formula  system  theory  remark  result
substrate-free 1L-WSi2N4 with one adsorbed O atom  -  r2SCAN+rVV10  not checked against measurements  binding energy of the free neutral atom to the sheet (positive if bound) 2.37 eV
chlorinated monoclinic HfO2(-111), with 9.2 Cl per nm²  ligand transfer Cl* + BBr3 → Br* + BClBr2, which hands Br to a top Hf atom (originally bonded to 4 O and 3 Cl), 1.31 nm² cell  transition-state theory on HSE06-D3(BJ)//r2SCAN+rVV10  r2SCAN+rVV10 missed its lab check on barriers; a lower path may exist; includes the strain of a crowded layer  log10(rate/s⁻¹) per free site, from the gas at 1 Torr and 150 °C -11.4; log10(rate/s⁻¹) per free site, from the gas at 1 Torr and 250 °C -9.1; log10(rate/s⁻¹) per free site, from the gas at 1 Torr and 350 °C -7.5; base-10 logarithm of the forward rate constant in s⁻¹ at 150 °C, with the adsorbed state as the initial state -5.6; base-10 logarithm of the forward rate constant in s⁻¹ at 250 °C, with the adsorbed state as the initial state -2.3; base-10 logarithm of the forward rate constant in s⁻¹ at 350 °C, with the adsorbed state as the initial state 0.0